Simulation summary

At the ωB97M-V without VV10//ωB97X-D3(BJ) level, gaseous Hf(NMe2)3(OiPr) (name: tris(dimethylamido)(isopropoxo)hafnium) shows a dipole moment of 0.56 D.
At the r²SCAN level, a Zn atom (bonded to 4 O; 2.85 Å from the defect) at an O vacancy holding one H (charge +1; as H on metal; the missing O was bonded to 1 In and 2 Zn; nearest metals Zn at 1.8 Å, Zn at 1.9 Å, In at 2.8 Å, Zn at 2.8 Å and Zn at 3.3 Å) in amorphous 1:1:2 indium-gallium-zinc oxide (remark: such values missed their lab check; a learned potential made the glass) shows a quadrupole coupling C_Q of ⁶⁷Zn of -10.8 MHz and a field-gradient asymmetry η of 0.81.
According to DD-PBE0 on HSE06 geometries, the F–N complex (F<sub>O</sub>–N<sub>O</sub>) in indium gallium zinc oxide [P2/m] (Ga and Zn ordered in rows, charge +1, spin 1/2, on the O site with 2 Ga and 2 Zn at a mean 2.03 Å and the O site with 3 In and 1 Zn at a mean 2.12 Å, about Cs symmetry, nucleus: N with 2 Ga at 1.92 Å and 1 Zn at 1.95 Å, part of the defect and with the most spin) has an isotropic ¹⁴N hyperfine coupling a of 31.3 MHz, an axial ¹⁴N hyperfine coupling b (A∥ = a + 2b) of 39.7 MHz, a quadrupole coupling eQVzz/h of ¹⁴N of 4.53 MHz and a net spin on the atom (in its Voronoi cell) of 0.858 electrons.
At the PBEsol at r2SCAN's lattice level, the C–Mg complex (C<sub>Si</sub>–Mg<sub>Si</sub>) in 4H-carborundum (4H polytype, charge 0, C1 but nearly Cs symmetry, local vibrational mode: the 2nd highest of 4) (remark: the ground state's spin is unsure; may lie within the host's longitudinal optical band) shows a harmonic wavenumber of 979 cm-1.
According to B2GP-PLYP-D3(BJ)//ωB97X-D3(BJ), Br-atom loss on electron ionization of gaseous PHBr (products: PH⁺ + Br + 2 e⁻) (remark: not checked against measurements) has a thermochemical threshold energy at 0 K of 12.73 eV.
At the r2SCAN ΔSCF level, a Ga atom (with a share of the trapped electrons; neighbours O at 1.80, 1.88 and 1.91 Å; nearest metal In at 2.87 Å; 1.67 Å from the defect) at an O vacancy (charge 0; the missing O was bonded to 2 In, 1 Ga and 1 Zn; nearest metals Ga at 1.7 Å, In at 2.1 Å, In at 2.4 Å, Zn at 2.7 Å and Zn at 2.9 Å) in amorphous In-Ga-Zn oxide (In:Ga:Zn = 2:1:3) (remark: not checked against measurements; a learned potential made the glass; it may ionize in a larger cell) shows a core-level Ga 2p binding-energy shift (relative to its element's mean in the defect-free film) of -1.28 eV.
According to r²SCAN, C at a vacancy trap on the Al sublattice of rhodium aluminide [Pm-3m] (C adjacent to 1 Al and 4 Rh) (remark: rough, from a coarse k-mesh) has a relaxation volume of 0.8 Å³.
At the r2SCAN with HSE06 band edges level, Cl on P's site in zinc-blende GaP [F-43m] shows a highest stable charge of 2 e.
According to r²SCAN, a free-standing 3.02 nm thick (111) film of W [Im-3m] (33 atomic layers) has a density of states at the Fermi level of 0.383 states/(eV atom).
According to HSE06 on r2SCAN+rVV10 geometries, a free-standing (001) film of 3 cation layers cut from polar orthorhombic (Pca21) HfO2 (polar axis c, with 1 × (OH⁻ added on the positive face and H⁺ added on the negative face) per 26 Å² cell) (remark: not checked against measurements; sensitive to the arrangement of H) has a vacuum level at the polarization's positive face minus that at its negative face of -0.26 eV and a change in ionisation energy from the bare film (from the bulk band edge, mean of both faces) of -0.58 eV.
At the ωB97X-D3(BJ) level, gaseous NbEtCl4 (name: tetrachloro(ethyl)niobium) shows a Hirshfeld charge on the Nb atom of 0.75 e, a Hirshfeld charge on the ethyl ligand of -0.09 e, a least positive Hirshfeld charge on one Cl atom of -0.18 e and a most positive Hirshfeld charge on one Cl atom of -0.14 e.
At the harmonic transition-state theory on r2SCAN+rVV10//rev-vdW-DF2 level, the reaction MoH2(Cp)* → MoH2* + (Cp)* on Si-terminated Mo3Si(110) (remark: the same calculation in rev-vdW-DF2 missed its lab check on barriers) shows a log10 of the forward rate constant in s⁻¹ (200 °C) of -13.9, a log10 of the forward rate constant in s⁻¹ (300 °C) of -9.2, a log10 of the forward rate constant in s⁻¹ (400 °C) of -5.9 and a log10 of the backward rate constant in s⁻¹ (300 °C, per site at unit coverages) of 6.2.